When CdIrLa (P-62m, no. 189) is calculated with r2SCAN meta-GGA, the formation enthalpy is -0.58 eV per atom. When a neutral Ti antisite on the Al site in AlCuTi2 (P4/mmm, no. 123) (32-atom supercell) is calculated with DFT (PBEsol), the average DOS within approximately ±0.4 eV of the Fermi level is 1.116 states/eV per atom, the total spin magnetic moment of the cell is 0.004 Bohr magnetons and the largest local magnetic moment (spin contribution) is 0.001 Bohr magnetons. We ran DFT (PBEsol) on GePd6Si2 (P-6, no. 174) and found that its average DOS within approximately ±0.4 eV of the Fermi level is 0.214 states/eV per atom and its mixing energy relative to Pd2Ge and Pd2Si in the P31m structure is -13.31 meV/atom. In experiments on Ni2B (I4/mcm), the formation enthalpy is -63.8 kJ/mol (tetragonal, 298 K). We ran vdW-DF2 on dinickel boride (Ni2B) (I4/mcm, no. 140) (remark: doubtful: it includes the strain energy of another functional's geometry) and found that its formation enthalpy is -0.08 eV per atom. When the (100) surface plane of SSe2TeZn4 (I-42m, no. 121) (8.5 Å thick film) is calculated with WC (remark: doubtful: it includes the strain energy of another functional's geometry), the surface energy per unit area is 0.95 J/m². When a F-for-O substitution (site 1 of 2) in Cs3O8Ta (I-42m, no. 121) (substituted fraction x = 1/16) is calculated with DFT (PBEsol), the substitution energy is -2.32 eV. We ran PET-MAD-S 1.6+D3(BJ) (machine-learned potential) on a sheet of S5TeW3 (Cm, no. 8) (1 ML) and found that its energy of cleavage is 0.45 J/m². We ran DFT (PBEsol) on the (001) surface plane of zinc tungstate (ZnWO4) (P2/c, no. 13) (10.0 Å thick film) and found that its valence band maximum below the vacuum level is 7.55 eV. When the (100) surface of Y2ScInN4 (I-4m2) (12.0 Å film) is calculated with DFT-LDA, the theoretical bandgap energy is 1.10 eV. We ran DFT (PBEsol) on Zr substituting for Hf in Hf2S (P63/mmc) (1 in 16) (remark: doubtful: it includes the strain energy of another functional's geometry) and found that its substitution energy is -0.21 eV. Measurements on SnO2 (P42/mnm) find an electron affinity of 4.45 eV. We ran DFT (PBE) on the (001) surface plane of rutile tin dioxide (8.1 Å thick film) and found that its EA is 5.93 eV. When the (11-20) surface plane of CoCu (P-6m2, no. 187) (6.2 Å thick film) is calculated with vdW-DF-cx (remark: doubtful: it includes the strain energy of another functional's geometry), the surface energy per unit area is 2.64 J/m². When a W-for-vanadium substitution (site 3 of 5) in C2GaV (Cm, no. 8) (W doping level: 10%) is calculated with DFT (PBEsol), the a-axis length is 26.00 Å, the b-axis length is 3.287 Å, the c is 5.587 Å, the average nearest-neighbor distance at the 4-coordinate dopant site is 1.971 Å and the relative change in volume per atom is 0.777 %. We ran DFT (PBEsol) on the (110) surface plane of FeMn (P4/mmm, no. 123) (10.3 Å thick film) (remark: doubtful) and found that its average DOS within approximately ±0.2 eV of the Fermi level is 1.628 states/eV per atom. When the (111) surface plane of body-centered cubic molybdenum (5.4 Å thick film) is calculated with DFT (PBEsol), the mean nearest-neighbour distance is 2.510 Å, the film thickness measured between the outermost atomic centers is 3.939 Å and the smallest interatomic separation is 2.480 Å. When Cr2F8LiNa (Immm, no. 71) is calculated with MACE-MPA-0+D3(BJ) (machine-learned potential), the Hill-averaged shear modulus G_H is 24.97 GPa, the Young's modulus (Voigt–Reuss–Hill average) is 64.13 GPa, the maximum zone-centre phonon frequency ω_max of the modelled cell is 544.3 cm^-1 and the mixing energy relative to LiCrF4 and NaCrF4 in the P2/m structure is 9.789 meV/atom.